Simulation summary

Q: What does RPBE//rev-vdW-DF2 give for the decomposition of surface-bound MoO2I2 to surface-bound MoO2I and I on Mo(321) with 10.8 coadsorbed H atoms per nm² (lateral cell area: 1.11 nm²) (remark: the layer rearranges into a higher form than its reference, and a lower one may exist; it may split as it lands)?
A: The activation barrier from the adsorbed reactant is 0.03 eV.